ωB97X-D3(BJ) run on product complex of the gas-phase ligand exchange Co(Me-amd)2 + AlCl3 → Co(Me-amd)Cl + Al(Me-amd)Cl2, quartet; Me-amd: N,N'-dimethylacetamidinate finished: Co-N distance (bond that the reaction breaks) = 2.01 Å, Co-N Mayer bond order (bond that the reaction breaks) = 0.53, Al-Cl distance (bond that the reaction breaks) = 5.04 Å, Al-Cl Mayer bond order (bond that the reaction breaks) = 0.00, Co-Cl distance (bond that the reaction forms) = 2.21 Å, Co-Cl Mayer bond order (bond that the reaction forms) = 0.90